{"compound": "ilmenite LiNbO3", "system": "applied [1-100]–[11-20] shear of +4.5%", "method": "rev-vdW-DF2", "strain energy Es [meV atom⁻¹]": 4.019, "shear stress component [GPa]": 2.467}
{"compound": "AgAlO2", "space_group": "P6_3/mmc", "method": "DFT (PBEsol)", "average lattice thermal conductivity at 300 K [W m⁻¹ K⁻¹]": 42.55, "κL perpendicular to c at 300 K [W m⁻¹ K⁻¹]": 46.60, "κph ∥ c at 300 K [W m⁻¹ K⁻¹]": 34.47, "average lattice thermal conductivity of the isotopically pure crystal at 300 K [W m⁻¹ K⁻¹]": 43.10}
{"compound": "Ru2Co2Ni", "space_group": "P2/m", "system": "biaxially strained by -3% in the (001) plane", "method": "DFT-LDA", "magnetic moment [Bohr magnetons per atom]": 0.67}
{"compound": "Al2SnSi3O11", "space_group": "P1", "method": "r²SCAN+D3(BJ)", "lowest optical phonon frequency at Γ (imaginary shown as negative) [cm⁻¹]": 66.34}
{"compound": "PbSnSSe", "space_group": "Cm", "method": "r2SCAN meta-GGA", "directionally averaged hole effective mass (harmonic mean) [m0]": 0.429, "polycrystalline shear modulus in the Voigt-Reuss-Hill approximation [GPa]": 14.21, "Young's modulus (Voigt–Reuss–Hill average) [GPa]": 35.59, "Poisson's ratio from the Hill-averaged bulk and shear moduli": 0.253, "isotropic aggregate VP [km s⁻¹]": 2.562}
{"compound": "K3Ta2BiO9", "space_group": "P-3m1", "method": "HSE06 hybrid DFT", "formation energy from the elements [eV/atom]": -2.17}
{"compound": "WNi2", "space_group": "P6/mmm", "method": "MACE-MPA-0 (machine-learned potential)", "elastic constant C44 [GPa]": 65.94, "Poisson's ratio from the Hill-averaged bulk and shear moduli": 0.337, "isotropic aggregate VP [km s⁻¹]": 5.441, "polycrystalline shear wave velocity [km s⁻¹]": 2.699, "θD from the mean sound velocity [K]": 389.9}
{"compound": "Mg3Pd2Ag3", "space_group": "P-62m", "method": "r2SCAN meta-GGA", "electrical resistivity at 300 K [uOhm cm]": 5.9}
{"compound": "In2Al2N3As", "space_group": "Pm", "system": "-3% biaxial strain in the (001) plane", "method": "SOGGA", "electronic density of states near the Fermi level (within about 0.2 eV) [states/eV per atom]": 0.157, "strain energy Es [meV atom⁻¹]": 18.66, "⟨σ∥⟩ (tension positive) [GPa]": -6.440}
{"compound": "Ba2SnPbO6", "space_group": "C2/m", "method": "vdW-DF-cx", "remark": "doubtful: the cell and its end members may not have kept one structure", "alloy formation enthalpy from the Imma parent compounds BaPbO3 and BaSnO3 [meV atom⁻¹]": 6.998}
{"compound": "Ba2Zn2Sb2O", "space_group": "P63/mmc", "method": "PET-OMAD-S (machine-learned potential)", "lowest optical phonon frequency at Γ (imaginary shown as negative) [cm⁻¹]": 35.56, "average lattice thermal conductivity at 300 K [W m⁻¹ K⁻¹]": 2.498, "κL perpendicular to c at 300 K [W m⁻¹ K⁻¹]": 2.575, "κph ∥ c at 300 K [W m⁻¹ K⁻¹]": 2.344, "average lattice thermal conductivity of the isotopically pure crystal at 300 K [W m⁻¹ K⁻¹]": 2.518}
{"compound": "Se2Te", "space_group": "C2", "method": "HSE06+D3", "calculated bandgap energy [eV]": 1.61}
{"compound": "CuAl2AsS2", "space_group": "I-4m2", "system": "keeping the CuAl2AsSe2 lattice", "method": "TASK", "calculated bandgap energy [eV]": 1.80}
{"compound": "CsBrF2", "space_group": "R-3m", "method": "DFT (PBEsol)", "formation energy from the elements [eV/atom]": -1.85}
{"compound": "Sc2SeP", "space_group": "P6_3/mmc", "method": "DFT (PBEsol)", "electrical resistivity at 300 K [uOhm cm]": 20.4}
{"compound": "Cu2CdSiSSe3", "space_group": "Cm", "system": "-1.6% [100] uniaxial strain", "method": "r2SCAN meta-GGA", "remark": "without LO-TO splitting", "maximum zone-center phonon frequency (no LO-TO splitting) [cm⁻¹]": 466}